Calculated properties

A neutral W vacancy (14-fold site) in Ta2VW3 (space group P4/mmm) (24-atom cell) was studied in optB88-vdW, where its density of states within about 0.4 eV of the Fermi level equals 0.883 states/eV per atom.

A neutral vacancy on the N sublattice (site 1 of 6) in Al2InB3N6 (space group Cm, No. 8) (36-atom cell, from the pure elements) was studied in HSE (remark: doubtful: it includes the strain energy of another functional's geometry), where its formation energy equals 3.69 eV.

Within DFT-LDA, the (010) surface of Rb2HOBr (space group P21/m) (4.4 Å film) is found to have an ionization energy of 5.01 eV.

Within HSE, the (110) surface of RhSn4 (space group I41/acd) (6.6 Å film) is found to have a calculated band gap of 0.00 eV.

The (101) surface plane of Cd2GeSe4 (space group I-42m, No. 121) (5.2 Å film) was studied in r²SCAN, where its ionization energy equals 6.18 eV.

Within HSE, the (001) surface of α-cristobalite SiO2 (space group P41212) (7.0 Å film) is found to have a mean distance to the nearest neighbour of 1.570 Å, a distance between the film's outermost nuclei of 6.223 Å and a shortest distance between two atoms of 1.508 Å.

Within sX-LDA, a free-standing 2D crystal of Sn3Ge2S2Se8 (space group Cm, No. 8) (1 layer) (remark: doubtful) is found to have an ionization energy of 6.49 eV.

Co6Fe5Si (space group Immm, No. 71) was studied in WC, where its density of states within about 0.4 eV of the Fermi level equals 0.836 states/eV per atom, its spin polarisation near the Fermi level equals -58.21 % and its largest spin moment on one atom equals 2.879 μB.